Within HSE, Ni3RuSi8 in Fmmm is found to have a DOS near EF (about ±0.4 eV) of 0.171 states/eV per atom.
Within r²SCAN, a neutral Ti-on-Nb antisite defect in Al2Nb2Ti3C3 in R-3m (40-atom cell, from the pure elements) is found to have a defect formation energy of -0.36 eV.